orthorhombic Sc-Ni-Pt-Zn compound ScNi2Pt2Zn (Imm2) | HSE06 | near-Fermi-level density of states (DOS, window half-width ≈ 0.4 eV) 0.400 states/eV per atom